Calculated properties

[r2SCAN+rVV10 with HSE06 band edges] P63/mmc Zr2InN(0001) on R-3c Ga2O3(0001) (remark: this method failed a lab check: a barrier's change between two metals on one substrate): electron barrier = 0.553 eV, hole barrier = 4.08 eV
[r2SCAN+rVV10 with HSE06 band edges] tetragonal BiOCl(001)/cubic GaAs(100), coincidence cell 2: valence offset (film less substrate) = -3.42 eV, conduction offset (film less substrate) = -1.36 eV